Simulation summary

compound & symmetry & case & functional & result \\
\hline
tetragonal ordered Al0.5Ga0.5N & P-4m2 & (100) surface plane, 7.9 Å film & DFT-PBEsol & surface energy σ 2.18 J/m^2 \\
tetragonal Rb2FCl & P4/mbm & - & HSE06@PBE & computed bandgap 5.68 eV \\
tetragonal ordered In0.5Ga0.25Al0.25N & I-4 & V_{Ga} (q = 0), 32-atom cell & mBJ & total magnetization of the cell 3 Bohr magnetons; largest single-site spin moment (m_max) 0.535 Bohr magnetons \\
orthorhombic sodium tantalum oxide & Pnma & (001) surface plane, 8.3 Å film & DFT-PBE & ionization energy 6.10 eV \\
trigonal SnSi5 & P3m1 & - & SCAN & computed minimum direct energy gap 0.694 eV \\
Fe2PtCo & Pmmm & (110) surface, 6.3 Å film & DFT-PBEsol & surface energy σ 2.21 J/m^2 \\
monoclinic ScInAl2Zn2O8 & Pm & - & SevenNet-l3i5 (machine-learned potential) & average volume per atom 11.4 Å³ per atom \\
hcp hafnium & - & (10-10) surface plane, 5.5 Å film & DFT-r2SCAN & density of states within about 0.2 eV of the Fermi energy 1.437 states/eV per atom \\